an extra Ru atom in amorphous SiBCN with 8% H, mean over cells' lowest sites | r2SCAN (remark: not checked against measurements; the glass is a bond-switching model; the guest binds to a flaw of the glass in some cells; charge or spin leaves the guest in some cells; inside a band) | (+4/+3) charge transition level above the VBM -1.17 eV | (+3/+2) charge transition level above the VBM -0.16 eV
Au on Mo's site in free-standing monolayer 2H-MoTe2 | HSE06 (remark: the defect holds the carrier little better than the perfect sheet does; such values missed their lab check) | (-1/-2) charge transition level above the VBM 1.69 eV | (-1/-2) charge transition level below the CBM -0.12 eV | Fermi-level position of the -1/-2 charge-state transition, with the vacuum level as zero -3.52 eV
germanium-I, O substitutional, in its lowest form at each charge | HSE06 | (0/-1) charge transition level above the VBM 0.32 eV | rate of change with pressure of E_T − E_V for the (0/-1) level 20 meV/GPa | pressure coefficient of the energy separation from the (0/-1) level up to the CBM 31 meV/GPa [expt.: Ge (Fd-3m): defect level above the valence band 0.3 eV (for O, acceptor (0/-), substitutional)]
cubic carbon (Fd-3m), B-vacancy complex (B_C–v_C), in its lowest form at each charge | DD-r2SCAN | (0/-1) charge transition level above the VBM 1.89 eV | rate of change with pressure of E_T − E_V for the (0/-1) level -3 meV/GPa | pressure coefficient of the energy separation from the (0/-1) level up to the CBM 9 meV/GPa
Ti adatom on freestanding monolayer 1T-PtS2 | rev-vdW-DF2 (remark: one charge is never the lowest in HSE06 (negative U); such values missed their lab check) | (+2/+1) charge transition level above the VBM -0.83 eV | (+2/+1) charge transition level below the CBM 2.59 eV | Fermi-level position of the +2/+1 charge-state transition, with the vacuum level as zero -7.40 eV
4H-silicon carbide, Ti-vacancy pair (Ti_Si–v_C), on the hexagonal site of C and the quasi-cubic site of Si, net spin 0 μB at charge +2 and 1 μB at charge +1 | HSE06 | (+2/+1) charge transition level above the VBM 0.88 eV | (+2/+1) charge transition level below the CBM 2.26 eV
zinc-blende GaP (F-43m), As on Ga's site | HSE06 | (+2/+1) charge transition level above the VBM 0.72 eV | (+2/+1) charge transition level below the CBM 1.54 eV | (+1/0) charge transition level above the VBM 1.13 eV | (+1/0) charge transition level below the CBM 1.13 eV
alpha-GeSe (Pnma), Br on Se's site | r2SCAN+rVV10 with HSE06 band edges (remark: this method missed its lab check) | (+1/-1) charge transition level above the VBM 1.23 eV | (+1/-1) charge transition level below the CBM 0.12 eV
hafnon (hafnium silicate), La dopant on a Si site | HSE06 (remark: less sure for a partly filled d or f shell; a charge may not be stable; the host's gap may be too narrow; not checked against measurements) | (0/-1) charge transition level above the VBM 2.21 eV | (0/-1) charge transition level below the CBM 5.00 eV
hexagonal gallium nitride, Sr dopant on a Ga site, net spin 1 μB at charge 0 and 0 μB at charge -1 | HISS (remark: this method missed its lab check) | (0/-1) charge transition level above the VBM 1.13 eV | (0/-1) charge transition level below the CBM 2.93 eV
ferroelectric orthorhombic hafnium oxide, Ti-O pair (Ti_Hf–O_i), in its lowest form at each charge | HSE06 (remark: not checked against measurements) | (+2/0) charge transition level above the VBM 1.05 eV | rate of change with pressure of E_T − E_V for the (+2/0) level 3 meV/GPa | pressure coefficient of the energy separation from the (+2/0) level up to the CBM 5 meV/GPa
bixbyite In2O3 (Ia-3), Zr on In's site, on the 24d site with 6 O neighbours at a mean 2.19 Å | r2SCAN with HSE06 band edges + a hydrogenic model with r2SCAN's band mass (remark: less sure for a partly filled d or f shell; the host's gap may be too narrow; this method missed its lab check) | (+1/0) charge transition level above the VBM 2.58 eV | (+1/0) charge transition level below the CBM 0.03 eV
Dy2O3 (Ia-3), As on Dy's site, on the 8a site with 6 O neighbours at a mean 2.28 Å | DD-RSH-CAM (remark: the host's gap may be too wide; 4f levels left out) | (+2/0) charge transition level above the VBM 3.75 eV | (+2/0) charge transition level below the CBM 2.99 eV | (0/-2) charge transition level above the VBM 5.56 eV | (0/-2) charge transition level below the CBM 1.18 eV
monoclinic ordered Ga0.125Al0.875N (Cm), interstitial Mo, an ordered alloy | DD-RSH-CAM (remark: a lower state may be missing; less sure for a partly filled d or f shell; this method missed its lab check) | (+3/+2) charge transition level above the VBM 2.40 eV | (+3/+2) charge transition level below the CBM 3.59 eV | (+2/+1) charge transition level above the VBM 3.25 eV | (+2/+1) charge transition level below the CBM 2.74 eV | (+1/0) charge transition level above the VBM 4.42 eV | (+1/0) charge transition level below the CBM 1.56 eV
zircon (ZrSiO4), interstitial H | r2SCAN with HSE06 band edges (remark: a lower state may be missing; the host's gap may be too narrow) | (+1/-1) charge transition level above the VBM 4.63 eV | (+1/-1) charge transition level below the CBM 1.81 eV
N_O in amorphous In-Ga-Zn-O (In:Ga:Zn = 3:1:1), at an O site originally bonded to Ga at 2.00 Å, In at 2.19 Å, In at 2.32 Å, In at 2.34 Å | r2SCAN (remark: a learned potential made the glass; not checked against measurements, and a related check on crystals missed; one site in one model) | (+1/-1) charge transition level above the VBM 0.62 eV